## the reaction SiH2Cl2* → SiHCl2* + H* on Ru/Si-terminated CsCl-type RuSi(110) precovered with 7.2 Cl per nm², 0.97 nm² cell
harmonic transition-state theory on r2SCAN+rVV10//rev-vdW-DF2 results
remark: the same calculation in rev-vdW-DF2 missed its lab check on clean surfaces' barriers; the surface itself rearranges
log10 of the probability of reaction per impinging gas molecule at 300 °C, provided the layer does not block it: -2.6